Simulation summary

Q: What does HSE06 give for a single nitrogen vacancy near the interface of fully strained Al0.5Ga0.5N on (0001)-oriented GaN (3.5 Å into the Al0.5Ga0.5N from interface 1, the Ga-face (0001) of GaN against Al0.5Ga0.5N, site bonded to 2 Al + 2 Ga) (remark: one site in one model; shallow levels aren't counted)?
A: The stable charge state q at EF = EV (GaN) is 3 e and the q (EF at GaN CBM) is 1 e.

Q: What does r2SCAN with semicore states give for a Ga atom (bonded to 4 O at 1.82 to 1.89 Å) (the higher in coupling of 2 such) in non-crystalline Ga-Zn oxide of metal composition Ga:Zn = 1:2 (sample 7, generated by quenching, no defect introduced) (remark: such values missed their lab check; a learned potential made the glass)?
A: The ⁷¹Ga NMR quadrupolar coupling parameter C_Q is 21.8 MHz.

Task: estimate the PBEsol result for intragranular diffusion of Si in bulk Cu (remark: the same calculation in r2SCAN missed its lab check).
Answer: overall diffusion activation energy (migration plus any defect formation) 1.87 eV

Task: estimate the rev-vdW-DF2 result for the surface step Si2H6* + F* → SiH3SiH2* + HF* on an Ir(211) slab carrying 12.8 preadsorbed F atoms per nm² (1.09 nm² surface supercell) (remark: the layer rearranges into a higher form than its reference, and a lower one may exist; an earlier saddle may be higher).
Answer: TS Si···H distance (bond cleavage) 2.34 Å, forming H-F bond distance at the TS 1.34 Å, modulus of the imaginary harmonic frequency of the transition structure on a rigid slab 870 cm-1 and total net Bader charge of the adsorbed species in the TS geometry 0.77 e

Q: What does PBEsol give for the band of the skeletal bend at N bonded to two C, Ge and Hf (mixed with the Ge-N stretch of N bonded to two C, Ge and Hf; skeletal bend at Hf bonded to two Ge and three N; one mode per cell) at the reacting site after the step Hf(NMe2)4 → Hf(NMe2)3* + NMe2* on clean germanium (100) surface with p(2×2) dimer buckling (1.3 nm² supercell) (remark: another conformer than in r2SCAN+rVV10; the product may have lower forms)?
A: The vibrational frequency in the harmonic approximation is 446 cm-1.

Q: What does r2SCAN+rVV10 give for a perovskite cell of 8 SrTiO3 units with 1 of its strontium atoms replaced by lead (stress-free, space group R3, pseudocubic axes a ≤ b ≤ c) (remark: not checked against measurements)?
A: The lattice constant a is 3.904 Å, the b-axis length is 3.904 Å, the unit cell parameter c is 3.904 Å, the V_cell/Z is 59.49 Å³ and the mean metal–anion–metal bridging angle between octahedra is 172.3 degrees.

Q: What does r2SCAN give for the F-P pair (F_O–P_Si) in O4SiZr [I4_1/amd] (q = 0)?
A: The Bader charge on a single O atom at 1.5 Å from the defect centre is -1.47 e, the mean Bader charge per atom for 2 O atoms lying 1.8 Å from the defect center is -1.46 e, the Bader charge on a single Zr atom at 2.8 Å from the defect centre is 2.78 e, the mean Bader charge per atom for 2 O atoms lying 3.1 Å from the defect center is -1.48 e, the mean Bader charge per atom for 2 O atoms lying 3.5 Å from the defect center is -1.48 e and the Bader charge on a single Zr atom at 3.5 Å from the defect centre is 2.76 e.

Task: estimate the PBE0-D3(BJ) on r2SCAN+rVV10 geometries result for the reaction Ge-O + NH3 → Ge-NH2 + H-O of one molecule with one Ge-O bond in GeO2 in the amorphous state (for one representative 1.77 Å Ge–O bond, attacked Ge coordinated by 4 O, leaving O by 2 Ge, Ge–O–Ge angle 113°) (remark: not checked against measurements; a learned potential made the glass; other bonds change too).
Answer: energy of the pre-reaction complex relative to the gas-phase molecule and the bare glass -1.10 eV

Task: estimate the r2SCAN+rVV10 result for the antipolar Pbca phase of Hf0.5Zr0.5O2 (on a (011) polar-phase template at +3% epitaxial strain, in its own energetically favored orientation, one Hf16Zr16O64 quasirandom configuration) (remark: not checked against measurements).
Answer: shortest axis of the pseudocubic unit cell 5.020 Å, median of the three pseudocubic lattice parameters 5.096 Å and maximum pseudocubic lattice parameter 5.408 Å

Q: What does rev-vdW-DF2 give for the splitting of surface-bound TaBr5 into adsorbed TaBr4 and one bromine adatom on the aluminum-terminated (110) face of Al3Ta precovered with 17.2 hydrogen atoms per square nanometer (1.4 nm² surface supercell) (remark: this method missed its lab check on clean surfaces' barriers; the surface itself rearranges; the layer rearranges into a higher form than its reference, and a lower one may exist; it may split as it lands; the saddle has no imaginary mode on a rigid slab; the search may have missed a lower arrangement of the layer; may include a further rebuilding of the surface; the saddle is mainly another motion than the bond's breaking)?
A: The Ea from the adsorbed reactant is 0.22 eV.

Task: estimate the PBE0-D3(BJ)/SMD//B3LYP-D4 result for Al–N bond cleavage in AlCl2(H2O)-NH2 (a cluster model of AlN) by HCl in aqueous solution (microsolvated by 3 additional H2O, c(preassociated etchant) = 1 mol/L, entering ligand first adds to the metal center) (remark: this method missed its lab check; the change with temperature is unreliable; the metal has fewer neighbors than in many solids, so may react far more easily than its film; the metal may hold too few waters; ωB97M-V's barriers on metals are below measured ones).
Answer: log10 of the per-bond transition state theory rate in s⁻¹ at 80 °C with 1 M preformed etchant complex 0.4

Task: estimate the DD-PBE0 on HSE06 geometries result for the Na-H pair (Na_Mg–H_i) in MgO (charge -1, spin 1/2, about C3v symmetry, nucleus: Mg with 6 O at 1.98 to 2.12 Å, 3.53 Å from the atom with the most spin, mean of 3 alike) (remark: this charge is never the stable one).
Answer: ²⁵Mg NQCC -7.33 MHz and spin density integrated over the atom's Voronoi cell 0.002 electrons

Task: estimate the LAK on r2SCAN geometries result for an O atom (bonded to 3 Ga; 2.76 Å from the defect) at an O vacancy (charge +2; the missing O was bonded to 3 Ga; nearest metals Ga at 1.7 Å, Ga at 2.0 Å, Ga at 2.8 Å, Ga at 3.3 Å and Ga at 3.3 Å) in Ga2O3 in the amorphous state (remark: such values missed their lab check; a learned potential made the glass; includes a lasting rearrangement of the glass).
Answer: nuclear quadrupole coupling constant C_Q of ¹⁷O 3.71 MHz

Q: What does r2SCAN-D4//ωB97X-D3(BJ) give for gaseous Ti(MeCp)H3 (name: trihydrido(methylcyclopentadienyl)titanium) (remark: not checked against measurements)?
A: The ionisation energy (vertical) is 9.18 eV, the adiabatic ionization energy (AIE) including structural rearrangement of the cation is 7.65 eV, the EA (vertical) is 0.60 eV, the adiabatic EA is 1.02 eV and the VDE (anion) is 1.29 eV.

Task: estimate the HSE06 result for the Al-vacancy pair (Al_Y–Vac_Y) in bixbyite O3Y2 (lowest-energy configuration for each charge state) (remark: not checked against measurements).
Answer: change in charged-state formation energy at EF = VBM, q = -3, hydrostatic ΔV/V = -1.5% 61 meV, change in charged-state formation energy at EF = VBM, q = -3, hydrostatic ΔV/V = +1.5% -81 meV, formation energy shift for q = -3 at EF = EV under -2% in-plane biaxial strain on (001), energetically preferred orientation -210 meV, formation energy shift for q = -3 at EF = EV under +2% in-plane biaxial strain on (001), energetically preferred orientation -490 meV, ΔE_form (-1% strain, uniaxial stress ∥ [110], q = -3, EF at VBM, most stable orientation) -114 meV and ΔE_form (+1% strain, uniaxial stress ∥ [110], q = -3, EF at VBM, most stable orientation) -168 meV

Q: What does ωB97M-V//ωB97X-D3(BJ) give for the gas-phase dissociative ionization e⁻ + Y(vinyl)3 → Y(vinyl)2 + C2H3⁺ + 2 e⁻ (remark: not checked against measurements)?
A: The thermochemical onset at 0 K is 12.05 eV.

Task: estimate the TASK on r2SCAN geometries result for S-substituted AlSb (F-43m, Sb-site dopant fraction 6.25%, dopant concentration 1.1×10²¹ cm⁻³) (non-SOC calculation, ordered array of charge-neutral dopants, undoped r2SCAN+rVV10 cell parameters) (remark: not checked against measurements; dopant states pin the Fermi level, so the carrier count is an estimate).
Answer: EF relative to the CB edge (undoped host, rigid bands, equal number of added electrons) 0.269 eV and N(EF) of the undoped host with rigid bands filled to the same electron concentration 5.7e+21 per eV per cm³

Q: What does PBE0-D3(BJ)//ωB97X-D3(BJ) give for the gas-phase dissociation Mn(OH)(Me-amd) → Mn(OH) + Me-amd (Me-amd: N,N'-dimethylacetamidinato) (remark: not checked against measurements)?
A: The bond dissociation energy (BDE) at 0 K is 3.70 eV.

Task: estimate the ωB97X-D3(BJ) result for gaseous NbCl4(NEtMe) (name: tetrachloro(ethylmethylamido)niobium).
Answer: charge on the Nb atom from Hirshfeld population analysis (HPA) 0.76 e, least positive Hirshfeld charge at a single Cl center -0.24 e, Hirshfeld charge of the most positive chlorine atom -0.19 e and Hirshfeld fragment charge q(NEtMe) 0.10 e

Task: estimate the PBE0-D3(BJ)/SMD//B3LYP-D4 with no outer waters result for the aqueous conversion of [VF2(OH)2(H2O)2]⁻ (distorted octahedral, triplet) to [VF2(OH)2(H2O)]⁻ (trigonal bipyramidal, triplet) (reaction balanced with liquid water) (remark: not checked against measurements).
Answer: change in standard Gibbs free energy at 25 °C -16.6 kJ/mol

Task: estimate the PBEsol on HSE06 geometries result for the C-Ga pair (C_O–Ga_Zr) in monoclinic O2Zr [P2_1/c] (charge +2, spin 1/2, on the O site with 3 Zr at a mean 2.09 Å, about C1 symmetry, nucleus: Zr with 6 O at 2.02 to 2.28 Å and 1 C at 2.68 Å, 2.68 Å from the atom with the most spin) (remark: the isotropic part is numerically unsure by about 3 MHz; the isotropic part lacks core polarization).
Answer: ⁹¹Zr isotropic hyperfine coupling constant -8.20 MHz

Q: What does r2SCAN give for F bound to the V vacancy in CV [Fm-3m] (F surrounded by 5 V and 10 C, with matrix C pushed off the regular sites) (remark: run without spin, though r2SCAN would give the crystal moments; rough, from a coarse k-mesh)?
A: The relaxation volume is 2.6 Å³.

Task: estimate the rev-vdW-DF2 result for MoO2(acac)2 adsorbed on Mo(321) precovered with 1.2 acac per nm² (1.67 nm² cell, acac: acetylacetonate).
Answer: shortest bond from adsorbate Mo to surface Mo 2.64 Å, minimum adsorbate–surface O–Mo distance 1.97 Å, minimum adsorbate–surface C–Mo distance 2.19 Å, minimum adsorbate–surface H–Mo distance 1.99 Å, longest intra-adsorbate C-C bond length 1.52 Å and max. Mo-O bond length (adsorbate) 2.20 Å

Task: estimate the r2SCAN result for a Ga atom (bonded to 4 O; 3.56 Å from the defect) at interstitial H (charge -1; as H on metal; nearest metals Ga at 1.5 Å, In at 2.7 Å, Ga at 2.8 Å, Ga at 3.5 Å and Ga at 3.6 Å) in amorphous In-Ga oxide (In:Ga = 1:2) (remark: not checked against measurements; a learned potential made the glass; usually not the lowest form at this charge; includes a lasting rearrangement of the glass; without the cell's charged background, about 0.2 eV higher per unit of positive charge; with the core hole its sign may differ).
Answer: initial-state ΔBE(Ga 1s) vs. the Ga mean in the defect-free film -0.12 eV and Ga 1s binding energy shift without final-state effects, relative to the same atom in the absence of the defect -0.07 eV

Task: estimate the r2SCAN result for an O atom (bonded to 1 In, 1 Ga and 2 Zn; 2.81 Å from the defect) at interstitial H (charge -1; as H on metal; nearest metals In at 1.9 Å, Ga at 1.9 Å, Zn at 2.6 Å, Ga at 2.8 Å and Zn at 3.1 Å) in amorphous In-Ga-Zn oxide (In:Ga:Zn = 1:4:1) (remark: not checked against measurements; a learned potential made the glass; usually not the lowest form at this charge; includes a lasting rearrangement of the glass; without the cell's charged background, about 0.2 eV higher per unit of positive charge; with the core hole its sign may differ).
Answer: initial-state ΔBE(O 1s) vs. the O mean in the defect-free film 0.07 eV and O 1s binding energy shift without final-state effects, relative to the same atom in the absence of the defect 0.06 eV

Q: What does optB88-vdW//rev-vdW-DF2 give for SiH2I adsorbed at 1.3 iPr-amd nm⁻² precoverage on the Si-terminated CoSi2(111) surface (1.49 nm² cell, iPr-amd: N,N'-diisopropylacetamidinate) (remark: the same calculation in rev-vdW-DF2 missed its lab check on clean surfaces; the clean surface's cell may differ in width)?
A: The adsorption energy relative to that on the clean surface (positive = destabilized) is 0.03 eV.

Task: estimate the r2SCAN result for Re substituting for Nb in NNb [P-6m2] (remark: not checked against measurements).
Answer: heat of solution of rhenium (references: bulk Re and bulk Nb) 2.86 eV

Task: estimate the r2SCAN+rVV10 result for a single Si adatom on W(211) (remark: this method missed its lab check on barriers; the program warned about an electronic state; the slab's magnetism may be an artefact).
Answer: adatom migration barrier for hopping in the most favourable direction 0.649 eV, ΔE_hop, second easiest direction 1.862 eV and adatom–surface atom exchange barrier, Eex 2.464 eV

Q: What does r2SCAN give for an extra Hf atom in amorphous TaC (relaxed from the largest voids, mean over sites) (remark: not checked against measurements; a learned potential made the glass; the glass settled further at some sites)?
A: The solution energy referenced to bulk Hf is -1.89 eV.

Q: What does r2SCAN on HSE06 geometries give for the Nb-vacancy pair (Nb_Hf–Vac_O) in monoclinic HfO2 (charge -2, spin 1/2, on the O site with 4 Hf at a mean 2.20 Å, about C1 symmetry, nucleus: Nb with 6 O at 2.08 to 2.36 Å, part of the defect and with the most spin) (remark: not checked against measurements)?
A: The ⁹³Nb quadrupolar coupling constant (CQ) is -26.2 MHz.

Q: What does PBEsol on HSE06 geometries give for Mg on Al's site next to Y on Al's site in α-Al2O3 [R-3c] (charge +1, spin 1, about C1 symmetry, nucleus: Y with 8 O at 2.07 to 3.04 Å, part of the defect, 3.11 Å from the atom with the most spin)?
A: The spin density integrated over the atom's Voronoi cell is 0.016 electrons.

Q: What does HSE06 give for the vacancy-H pair (Vac_P–H_i) in GaP (charge +1, spin 1/2, about Cs symmetry, nucleus: Ga with 4 P at 2.36 Å, 3.86 Å from the atom with the most spin) (remark: this charge is never the stable one; the isotropic part lacks core polarization)?
A: The isotropic hyperfine parameter a(⁶⁹Ga) is 87.8 MHz and the ⁶⁹Ga anisotropic hyperfine parameter b (A∥ = a + 2b) is 5.31 MHz.